Calculated properties

amorphous SiO$_2$ surface carrying 4.1 × 10¹⁴ OH/cm², band of the rock of CH2 bonded to C and N (mixed with the rock of CH3 bonded to C; rock of CH3 bonded to N; the higher in wavenumber of 2 such; one mode per cell) at the reacting site before the step O-H* + (O)2Hf(NEtMe)2* → (O)3Hf(NEtMe)* + HNEtMe (earlier: Hf(NEtMe)4 binds at O-H and loses NEtMe as HNEtMe, then the grafted group loses NEtMe as HNEtMe to another O-H), simulation cell of 1.5 nm² | GGA-PBEsol (remark: not checked against measurements; one small patch, and a learned potential made the glass) | I$_{IR}$ per cell (E ⊥ surface): 0.1 km/mol